Simulation summary

Na6CuF8 [I4/mmm] by r²SCAN+U → computed least direct gap 2.58 eV
Ag3Ce2NaS6 [C2/m, monoclinic] by DFT-HSE06 → computed least direct gap 1.44 eV, computed band gap with spin-orbit coupling 1.33 eV, computed least direct gap with spin-orbit coupling 1.35 eV
ZnYPO [R-3m, rhombohedral] by GW (G₀W₀@r²SCAN) → computed least direct gap 2.23 eV, quasiparticle weight at valence top 0.78, quasiparticle weight at conduction bottom 0.81, computed band gap with spin-orbit coupling 2.15 eV, computed least direct gap with spin-orbit coupling 2.21 eV
Re2O4Cl5 [P-1, triclinic] by DFT-HSE06 → computed least direct gap 2.29 eV